Calculated properties

In the lab, SnO (P4/nmm) shows an ionisation energy of 4.65 eV (film, p-type, measured in air, photoelectron spectroscopy in air). According to r²SCAN+rVV10, the (010) face of SnO (tin oxide) [Pmn21, orthorhombic] (outermost layer Sn, subsurface O, from the bulk band edges) has an E_vac − E_VBM of 5.1 eV.
At the DFT-HSE06 level, the (110) face of C22H20CuN4O6 [P-1, triclinic] (outermost layer H (out of C2H), subsurface 2 H (out of C2H3), C (out of CH2), H (out of OH2), OH (out of OH2), C, C, H, O, 2 H (out of CH2), C2H (out of C2H3), C2H, 2 C (out of C2H) and CN, from the bulk band edges) shows an E_vac − E_VBM of 6.5 eV.
According to DFT-HSE06, the (001) face of ordered ZnTe0.2Se0.8 [I-4m2, tetragonal] (outermost layer half a plane of Zn, subsurface Se, Zn, Se, Zn, Se, Zn and Se, from the bulk band edges) has an E_vac − E_VBM of 5.7 eV.
At the DFT-r2SCAN level, the (001) face of Ba3Ti2O7 (barium titanium oxide) [I4/mmm, tetragonal] (outermost layer BaO, subsurface TiO2, from the bulk band edges) shows an E_vac − E_VBM of 3.3 eV.
At the DFT-HSE06 level, the (101) face of FePdTeO6 [P42nm, tetragonal] (outermost layer FeO, subsurface O, from the bulk band edges) shows an E_vac − E_VBM of 6.6 eV.
At the DFT-HSE06 level, the (0001) face of Ba2InAlO5 (barium indium aluminum oxide) [P63/mmc, hexagonal] (outermost layer BaO, subsurface Al, from the bulk band edges) shows an E_vac − E_VBM of 5.4 eV.
At the DFT-HSE06 level, the (311) face of Ba2HfSnO6 (barium hafnium tin oxide) [Fm-3m, cubic] (outermost layer half a plane of Sn, subsurface BaO3, from the bulk band edges) shows an E_vac − E_VBM of 6.5 eV.
According to DFT-HSE06, the (111) face of BaSeF [C2/m, monoclinic] (outermost layer Se, subsurface F, from the bulk band edges) has an E_vac − E_VBM of 5.0 eV.
At the DFT-HSE06 level, the (110) face of AgMg2GaS4 (silver magnesium gallium sulfide) [I-42m, tetragonal] (outermost layer AgGaS2, subsurface S, from the bulk band edges) shows an E_vac − E_VBM of 7.0 eV.
According to DFT-HSE06, the (10-1) surface of Sr2VO(AsO4)2 [Cc] (ending in 2 O over 2 O and Sr2VOAs2, from the bulk band edges) has an E_vac − E_VBM of 6.9 eV.
According to r²SCAN+U, the (100) face of lanthanum orthoferrite (LaFeO3) (outermost layer 2 O, subsurface La, from the bulk band edges) has an E_vac − E_VBM of 5.9 eV.
At the DFT-HSE06 level, the (001) surface of karrooite (MgTi2O5) [Cmcm] (ending in MgO over O, from the bulk band edges) shows an E_vac − E_VBM of 6.3 eV.
According to DFT-HSE06, the (010) face of Sr2AgIrO6 (strontium silver iridium oxide) [P-1, triclinic] (outermost layer O, subsurface O and O, from the bulk band edges) has an E_vac − E_VBM of 6.1 eV.
According to DFT-HSE06, the (100) face of CsBC3BrF9 [P213, cubic] (outermost layer F, subsurface 2 F, F and CF, from the bulk band edges) has an E_vac − E_VBM of 8.4 eV.
At the r²SCAN+rVV10 level, the (110) face of SeO2 [P42/mbc, tetragonal] (outermost layer half a plane of O, subsurface Se, from the bulk band edges) shows an E_vac − E_VBM of 7.8 eV.
According to DFT-r2SCAN, the (100) face of Sc2W3O12 (scandium tungsten oxide) [Pbcn, orthorhombic] (outermost layer O, subsurface O and WO, from the bulk band edges) has an E_vac − E_VBM of 8.7 eV.